Calculated properties

single F atom inserted into amorphous W2C, average over structural realizations by DFT (r2SCAN) (remark: not checked against measurements; the search's rougher settings may have chosen the wrong site or path; the chain of hops may not join up in DFT; an unconverged hop may be higher; a learned potential made the glass) → ZPVE correction to the permeation activation energy, F2 gas reference 0.03 eV